Simulation summary

| Formula | Symmetry | System | Functional | Mean atomic volume [Å³ per atom] |
|---|---|---|---|---|
| aluminum diboride (AlB2) | No. 191 | - | vdW-DF3-opt2 | 8.5 |
| In4Hg3CdLa4Mg4 | No. 215 | - | GAM | 27.6 |
| Cd3Hg2Se4Te | No. 44 | biaxial ε_∥ = -2%, (100) plane | Stillinger-Weber (force field) | 28.3 |
| KVN2 (potassium vanadium nitride) | No. 227 | - | PBEsol | 17.3 |